DFT results

With PBEsol, we obtain for the (11-20) facet of Nb2SC MAX phase (8.2 Å thick film) a work function φ of 4.10 eV. Calculations on a 2D slab of NbWTe3S with PBEsol yield a work function φ of 5.01 eV. With PBE, we obtain for the (1 1 0) facet of beta-copper(II) pyrophosphate (15.6 Å thick film) a work function φ of 6.54 eV. With PBEsol, we obtain for the (0 1 0) facet of HfZrTiN3 in No. 44 (6.7 Å thick film) a work function φ of 2.48 eV.